Simulation summary

At the r²SCAN ΔSCF on r²SCAN+rVV10 geometries level, an N atom (in C4H13N2OSn; bonded to 2 C and Sn, and to Zn of the surface) of the adsorbed product of the step O-Sn(NMe2)3* + H2O → O-Sn(NMe2)2(OH)* + HNMe2 (earlier: Sn(NMe2)4 binds at O-H and loses NMe2 as HNMe2) on hydroxylated (0001) slab of wurtzite ZnO (bridging OH: 5.6 nm⁻²) (at a coverage of 0.92/nm²) (remark: not checked against measurements; the slab has an unscreened polarization field; the product may have lower forms) shows a ΔE_B(N 1s) vs. gas-phase Sn[N(CH3)2]4 (N bonded to 2 C and Sn) of -1.95 eV, an initial-state N 1s binding-energy shift vs. N bound to 2 C and Sn in gas-phase TDMASn of -0.71 eV and a final-state (screening) part of the N 1s shift relative to N bonded to 2 C and Sn in gaseous Sn(NMe2)4 of -1.24 eV.
At the optB88-vdW//rev-vdW-DF2 level, splitting of Ni(C2H4)Cl* into co-products NiCl* and C2H4* on the (111) face of nickel (remark: this method puts whole depositions too far uphill) shows a reaction energy for separately adsorbed reactants and products of 0.38 eV.
According to r²SCAN + T-matrix and Boltzmann transport, a substitutional Br impurity at the As site in indium(III) arsenide (InAs) (defects of charge +2 at 1 × 10²⁰ cm⁻³, no scattering by free electrons or holes) (remark: this method missed its lab check on dopants that give free carriers; the defect's scattering is probably a little low; the host's gap nearly or wholly closes in this functional) has an average inverse relaxation time for phonon-defect scattering at 0.5 THz of 0.17 ns⁻¹, an average inverse relaxation time for phonon-defect scattering at 1 THz of 6.6 ns⁻¹, an average inverse relaxation time for phonon-defect scattering at 1.5 THz of 39 ns⁻¹ and an average inverse relaxation time for phonon-defect scattering at 2 THz of 32 ns⁻¹.
At the RPBE//rev-vdW-DF2 level, AlHCl_ads → AlH_ads + Cl_ads on aluminum-terminated NiAl(100) (remark: this method puts whole depositions too far uphill) shows a reaction energy for separately adsorbed reactants and products of -0.24 eV.
According to harmonic transition-state theory on RPBE//rev-vdW-DF2, the dissociation of adsorbed CH2CH(O)CCH into adsorbed CHCCH(CH)O and H on Ir(100) has a log10 of the rate constant of the forward reaction in s⁻¹ at 200 °C of 9.2, a log10 of the rate constant of the forward reaction in s⁻¹ at 300 °C of 9.9, a log10 of the rate constant of the forward reaction in s⁻¹ at 400 °C of 10.4 and a log10 k_b (s⁻¹ per site, unit coverages) at 300 °C of 7.5.
According to RPBE, an isolated Mn adatom at the A-type step (square microfacet) of Re(0001) (remark: functionals disagree on its spin) has an energy change for attachment to the step from the lower terrace, relative to the terrace site of -0.825 eV.
At the r²SCAN+rVV10//rev-vdW-DF2 level, the elementary step Al(C2H5)2Cl* → Al(C2H5)Cl* + C2H5* on the Al-terminated D0₂₃-ZrAl3(110) slab (remark: this method puts whole depositions too far uphill) shows a reaction energy for separately adsorbed reactants and products of 0.00 eV.
At the HSE06 on r²SCAN geometries level, an O atom (bonded to 3 In and 1 Zn; 2.95 Å from the defect) at an O vacancy holding one H (charge +1; as H on metal; the missing O was bonded to 1 Ga and 3 Zn; nearest metals Ga at 1.8 Å, Zn at 2.1 Å, Zn at 2.4 Å, Zn at 2.5 Å and In at 3.2 Å) in a-InGaZnO (In:Ga:Zn = 3:2:1) (remark: such values missed their lab check; a learned potential made the glass; the sign means little, as η is near 1) shows a ¹⁷O NMR quadrupolar coupling parameter C_Q of 1.97 MHz.
According to r²SCAN+rVV10//rev-vdW-DF2, the reaction Ti(CH3)2Cp2(g) + 12 H2(g) + 2 SiH4(g) → TiSi2(s) + 12 CH4(g) (remark: this method missed its lab check, putting depositions too far uphill) has a reaction energy from total electronic energies of -14.77 eV, a Gibbs free energy change at 200 °C for gaseous reactants and products each at 1 bar of -11.18 eV, a Gibbs free energy change at 300 °C for gaseous reactants and products each at 1 bar of -10.90 eV and a Gibbs free energy change at 400 °C for gaseous reactants and products each at 1 bar of -10.58 eV.
According to PBEsol on HSE06 geometries, substitutional Be on the Ga site adjacent to substitutional Fe on the Ga site (Be_Ga–Fe_Ga) in monoclinic Ga2O3 (charge -1, spin 5/2, on the Ga site with 4 O at a mean 1.84 Å and the Ga site with 6 O at a mean 2.00 Å, about C1 symmetry, nucleus: O with 2 Ga at 1.83 Å and 1 Fe at 1.97 Å, 1.97 Å from the atom with the most spin) has an isotropic ¹⁷O HFCC of -17.4 MHz, an electron–nuclear dipolar coupling constant T for ¹⁷O (A∥ = A_iso + 2T) of -1.74 MHz, an electric quadrupole interaction constant eQV_zz/h of O-17 of 5.71 MHz and a Voronoi spin population of the atom of 0.131 electrons.
According to r2SCAN, an O atom (bonded to 1 In, 1 Ga and 1 Zn; 2.88 Å from the defect) at interstitial H (charge -1; as a hydroxyl; nearest metals In at 2.4 Å, Ga at 2.5 Å, In at 2.5 Å, In at 2.6 Å and Zn at 2.7 Å) in a-InGaZnO (In:Ga:Zn = 4:1:1) (remark: such values missed their lab check; a learned potential made the glass; it may ionize in a larger cell; metals trap two of the electrons, and in HSE06 such forms are almost never as stable as charge +1; includes a lasting rearrangement of the glass) has a ¹⁷O NMR quadrupolar coupling parameter C_Q of 5.32 MHz and a quadrupolar asymmetry of 0.47.
At the ωB97X-D3(BJ) level, the abstraction reaction Si(CH3)4 + H → Si(CH2)(CH3)3 + H2 in the gas phase shows a first reactant's reacting C–H bond length of 1.10 Å, a Mayer bond order of the reacting C-H bond in the first reactant of 0.93 and a Hirshfeld charge of the reaction-site C atom in the first reactant of -0.24 e.
At the LAK on r²SCAN geometries level, an O atom (bonded to 1 In and 2 Ga; 3.99 Å from the defect) at an O vacancy holding two H (charge +2; as one H on metal and a hydroxyl; the missing O was bonded to 1 In and 2 Ga; nearest metals Ga at 1.9 Å, In at 1.9 Å, Ga at 3.1 Å, Ga at 3.2 Å and Ga at 3.6 Å) in a-InGaZnO (In:Ga:Zn = 2:3:1) (remark: such values missed their lab check; a learned potential made the glass; includes a lasting rearrangement of the glass) shows a ¹⁷O NMR quadrupolar coupling parameter C_Q of 4.71 MHz.
At the G0W0@ωB97X-D3(BJ)//ωB97X-D3(BJ) level, gaseous InCpCl2 (name: dichloro(cyclopentadienyl)indium) shows an ionisation energy of occupied level 1, counted from the highest, degenerate levels grouped of 9.3 eV.
At the HSE06 level, Y on Al's site next to a vacancy of N in wurtzite AlN [P63mc] (charge +2, spin 1/2, about Cs symmetry, nucleus: Al with 4 N at 1.82 to 2.22 Å, 3.82 Å from the atom with the most spin) (remark: the isotropic part lacks core polarization) shows an a_iso(²⁷Al) of -6.81 MHz and a b(²⁷Al) = (A_∥ − A_iso)/2 of 1.60 MHz.
At the r2SCAN level, interstitial H atom in the vicinity of the a-La2O3/a-HfO2 interface (z = 0.7 Å into a-La2O3 (z = 0 at interface 1), nearest bonded atoms 1 O at q = +1, 1 Hf and 2 La at q = -1) (remark: one site in one model; not converged with the cell's size; its depth differs with its charge; the same calculation in HSE06 missed its lab check) shows a thermodynamic charge-state transition energy (+1/-1) measured from the valence band top of amorphous La2O3 of 2.15 eV.